## Ga8Pd2Pt (space group C2/m)
r2SCAN results
unscreened Drude plasma frequency ħω_p: 4.87 eV
minimum unscreened plasma energy over polarizations: 3.83 eV
lowest bulk plasmon energy: 14.93 eV
localized surface plasmon resonance quality factor −ε1/ε2 at 633 nm: 0.44
solar absorptivity of the opaque material: 32 %
VLT (10 nm film): 17 %